Q: What does r2SCAN give for Mg3CdZnSeTe4 (space group Cm)?
A: The electron effective mass m* is 0.19 m0.

Q: What does r2SCAN give for In2GaAlP4 (space group R3m) (-0.8% (0001) biaxial strain)?
A: The electron effective mass m* is 0.14 m0.

Task: estimate the MGGAC result for Cs3SO4H (space group P-43m) (keeping the Cs3SO4F lattice).
Answer: electron effective mass m* 0.57 m0

Task: estimate the r2SCAN+D3(BJ) result for CTe2 (space group Pbcn) (at 0.5 GPa) (remark: doubtful).
Answer: electron effective mass m* 0.60 m0

Task: estimate the r2SCAN result for LiNbFeSn (space group F-43m).
Answer: electron effective mass m* 0.43 m0

Q: What does PBEsol give for In4AlP2Sb3 (space group C2) (+5.4% [001]/[010] shear strain) (remark: doubtful: the gap is so narrow that the bands may be inverted)?
A: The electron effective mass m* is 0.03 m0.

Task: estimate the PBEsol result for CaCdNb4O12 (space group C2/m) (-1.5% uniaxial strain along [010], other dimensions held).
Answer: electron effective mass m* 1.40 m0

Task: estimate the PBEsol result for LiAgScAlSe4 (space group Aem2).
Answer: electron effective mass m* 0.34 m0

Task: estimate the r2SCAN result for PbMgS2 (space group P3m1) (pressurized to 2 GPa).
Answer: electron effective mass m* 0.52 m0

Task: estimate the PBEsol result for RbKPb2P2 (space group P3m1).
Answer: electron effective mass m* 0.23 m0

Task: estimate the HSE06 result for MgNa2SnS4 (space group P-42m) (keeping the MgAg2SnS4 lattice).
Answer: electron effective mass m* 0.32 m0

Task: estimate the r2SCAN result for Ba2Cu2Cd2Te5 (space group P1) (pressurized to 0.5 GPa).
Answer: electron effective mass m* 0.37 m0

Q: What does TPSS give for In6WO12 (space group R-3) (+1.2% axial strain in the [0001] direction)?
A: The electron effective mass m* is 0.23 m0.

Q: What does HSE06 give for Ca3Ga3Si2SbO14 (space group P321) (+1.5% (0001) biaxial strain)?
A: The electron effective mass m* is 0.44 m0.

Task: estimate the LDA result for As2O3 (space group R3m) (remark: doubtful: it relaxed to a cell whose proportions differ from the given one's by over 8%).
Answer: electron effective mass m* 0.42 m0

Task: estimate the PBEsol result for AgYF4 (space group P4/mmm).
Answer: electron effective mass m* 0.55 m0

Task: estimate the MS-B86bl result for orthorhombic tridymite (SiO2) (space group C2221) (+1% uniaxial strain along [100]).
Answer: electron effective mass m* 0.57 m0
In the lab, SiO2 (amorphous) shows an electron mass of 0.5 m_e (film, tunnelling effective mass, thermally grown thin oxide, Fowler-Nordheim tunnelling).

Q: What does r2SCAN give for Ca3LaNP2 (space group Immm)?
A: The electron effective mass m* is 0.35 m0.

Q: What does EV93 give for SrHfSe3 (space group Cmcm)?
A: The electron effective mass m* is 0.28 m0.

Task: estimate the PBEsol result for Li9NSe3 (space group Pm-3m).
Answer: electron effective mass m* 0.34 m0

Task: estimate the HLE17 result for C8H6S2 (space group P21/c) (+1.5% uniaxial strain along [001]).
Answer: electron effective mass m* 3.86 m0

Q: What does r2SCAN+rVV10 give for PbBiAsO5 (space group P-1)?
A: The electron effective mass m* is 0.65 m0.

Q: What does PBEsol give for NaHg2InS4 (space group Cm)?
A: The electron effective mass m* is 0.08 m0.

Q: What does rVV10 give for C9H9ClO3 (space group P21) (at 1.5 GPa) (remark: doubtful: two programs disagree under rVV10)?
A: The electron effective mass m* is 6.32 m0.

Task: estimate the mBJ result for pyrite-type SiN2 (+1.2% (001) biaxial strain).
Answer: electron effective mass m* 0.61 m0

Q: What does r2SCAN give for K3SiH7 (space group P4/mbm) (remark: doubtful)?
A: The electron effective mass m* is 1.08 m0.

Q: What does TASK give for rock-salt NaF (space group Fm-3m) (-0.8% biaxial strain in the (001) plane) (remark: doubtful: differences from other cells or methods may come from unequal k-meshes, smearings or other settings)?
A: The electron effective mass m* is 0.62 m0.

Task: estimate the r2SCAN+D3(BJ) result for GaAl2S3 (space group C2/m).
Answer: electron effective mass m* 0.74 m0

Q: What does r2SCAN+rVV10 give for Si5H10N2Te2 (space group C2/c) (pressurized to 6 GPa)?
A: The electron effective mass m* is 0.87 m0.

Task: estimate the rev-vdW-DF2 result for NiSeBr (space group C2/m) (keeping the PdSeBr lattice) (remark: doubtful: the gap is so narrow that the bands may be inverted).
Answer: electron effective mass m* 0.71 m0

Q: What does rVV10 give for MnC18N5H16O4 (space group P-1) (+3% axial strain in the [001] direction) (remark: doubtful)?
A: The electron effective mass m* is 3.08 m0.

Task: estimate the HSE06 result for La3TiO4Cl5 (space group Pnma) (-3% (100) biaxial strain).
Answer: electron effective mass m* 2.00 m0